amorphous Y0.6Ge0.4O1.7 on GaN
functional: DFT-r2SCAN
remark: a learned potential made the glass
insulator density: 4.71 g/cm³
insulator's optical permittivity: 3.37

Al0.5Zn0.5O0.76N0.33 on GaN
functional: DFT-r2SCAN
remark: a learned potential made the glass
insulator density: 3.73 g/cm³
insulator's optical permittivity: 3.44

Sc0.8In0.2O1.5 on 4H-SiC
functional: DFT-r2SCAN
remark: a learned potential made the glass
insulator density: 4.22 g/cm³
insulator's optical permittivity: 4.14

amorphous B0.8Sr0.2O1.4 on 4H-SiC
functional: DFT-r2SCAN
remark: a learned potential made the glass
insulator density: 2.36 g/cm³
insulator's optical permittivity: 2.21

Ga2Ge2O7 on GaN
functional: DFT-r2SCAN
remark: a learned potential made the glass
insulator density: 4.06 g/cm³
insulator's optical permittivity: 2.83

Nb0.7Ga0.3O2.2 on GaN
functional: DFT-r2SCAN
remark: a learned potential made the glass
insulator density: 3.64 g/cm³
insulator's optical permittivity: 3.44

Al0.5Ti0.5O1.27N0.32 on GaN
functional: DFT-r2SCAN
remark: a learned potential made the glass
insulator density: 3.29 g/cm³
insulator's optical permittivity: 4.26

Nb0.6Ba0.4O1.9 on 4H-SiC
functional: DFT-r2SCAN
remark: a learned potential made the glass
insulator density: 4.38 g/cm³
insulator's optical permittivity: 3.40